First-principles data

zinc-blende GaP (F-43m), Mg on Ga's site next to a vacancy of P, charge -3, spin 1/2, about Cs symmetry, nucleus: P with 4 Ga at 2.35 to 2.45 Å, 2.45 Å from the atom with the most spin, mean of 2 alike; HSE (remark: the isotropic part lacks core polarization); isotropic ³¹P hyperfine coupling a 27.4 MHz; axial ³¹P hyperfine coupling b (A∥ = a + 2b) 3.79 MHz
TiSi2 (Fddd), randomly placed Ru atoms on Ti sites, 11.9 per 100 lattice sites, or 36% of the Ti sites, atoms at rest, averaged over directions; LDA + Kubo-Greenwood on PBEsol geometries (remark: the true value may be far higher, owing to localization); residual resistivity 329 μΩ cm; residual resistivity per defect concentration 28 μΩ cm per % of sites
wurtzite GaN, Ca_Ga–V_N, global-minimum configuration found for each charge state; HSE (remark: not checked against measurements); change in formation energy at a hydrostatic volume change of -1.5% (charge 0) 122 meV; change in formation energy at a hydrostatic volume change of +1.5% (charge 0) -133 meV; change in formation energy at -2% biaxial strain in the (001) plane (charge 0) 290 meV; change in formation energy at +2% biaxial strain in the (001) plane (charge 0) -378 meV; change in formation energy at -1% strain under uniaxial stress along [100] in the most favourable orientation (charge 0) 18 meV; change in formation energy at +1% strain under uniaxial stress along [100] in the most favourable orientation (charge 0) -76 meV
the aqueous cleavage of the Si-Br bond of Si(SiH3)3-Br (a cluster model of silicon after a halogen's etch) by water (helped by HF), 3 further explicit waters, etchant at 1 mol/L, associative path; ωB97M-V/C-PCM//B3LYP-D4 (remark: this method missed its lab check; another of the molecules may react from a side branch more easily; rough, as its top isn't a saddle); Gibbs energy barrier at 25 °C (largest rise from the reactants or any minimum reached first) 38.2 kJ/mol; log10 of the Eyring rate per bond in s⁻¹ (25 °C, 1 mol/L of etchant) 6.1
the reaction AlI4* → AlI3* + I* on Al/Cu-terminated θ-CuAl2(101); rev-vdW-DF2 (remark: this method puts whole depositions too far uphill); reaction energy (each species adsorbed separately) -0.90 eV
an interstitial H2 molecule in amorphous In-Ga-Zn oxide (In:Ga:Zn = 1:4:1), mean over sites beside voids; r2SCAN + transition-state theory (remark: a learned potential made the glass; not checked against measurements); log10 of the lowest-barrier hop's rate per second (charge 0, H2 moves to another place, at 100 °C) -2.5; log10 of the lowest-barrier hop's rate per second (charge 0, H2 moves to another place, at 250 °C) 1.8; log10 of the lowest-barrier hop's rate per second (charge 0, H2 moves to another place, at 400 °C) 4.2
substitutional Mn (on Co sites) at the Σ9 (221)[1-10] symmetric tilt grain boundary of cubic fluorite CoSi2, solute coverage of one atom per 1.27 nm²; GGA-PBEsol (remark: not checked against measurements; a lower, rearranged form isn't counted); segregation energy from a substitutional site in bulk CoSi2 (negative if bound) (most stable site) -0.72 eV
the reaction Hf(HCl)Cp(NH)Cl* → HfCp(NH)Cl* + HCl* on Hf/N-terminated HfN(100); rev-vdW-DF2 (remark: this method missed its lab check; only an estimate, as no saddle converged; a reactant or product has no intact minimum); activation barrier from the adsorbed reactant 0.13 eV